DFT results

scalar-relativistic r2SCAN run on isolated neutral Cl–Y atom pair, lowest-energy state found, μ > 0 for Y(δ+) polarity finished: dipole moment at a separation of 0.2 Å = 1.30 D, dipole moment at a separation of 0.25 Å = 0.41 D, dipole moment at a separation of 0.3 Å = -0.81 D, dipole moment at a separation of 0.35 Å = -1.90 D, dipole moment at a separation of 0.4 Å = -1.02 D, dipole moment at a separation of 0.45 Å = 1.39 D
ωB97M-V//ωB97X-D3(BJ) run on gas-phase unimolecular decomposition of the W(CO)5(NH3) cation to the W(CO)4(NH3) cation and neutral CO (remark: not checked against measurements; far from the other functionals) finished: energy change on dissociation at 0 K = 1.61 eV